First-principles data

## Fe5Co2Al7 [P2/m], (104) surface
DFT (r2SCAN) results
specific surface energy: 2.14 J m⁻²